DFT results

Crystal & Symmetry & Functional & Result \\
\hline
Mn-V-Co-Ni compound MnVCo$_{3}$Ni$_{3}$ & No. 38 & DFT-PBEsol & density 8.975 g/cm³; mean distance to the nearest neighbour 2.424 Å; lattice constant a 3.535 Å; lattice constant b 6.947 Å; lattice constant c 6.913 Å; mean distance from the V site to its 12 nearest neighbours 2.464 Å \\
diphosphorus trisulfide & No. 14 & r2SCAN+D3(BJ) & density 2.336 g/cm³; mean distance to the nearest neighbour 2.117 Å; lattice constant a 4.375 Å; lattice constant b 9.580 Å; lattice constant c 11.54 Å; β of the conventional cell 111.7 ° \\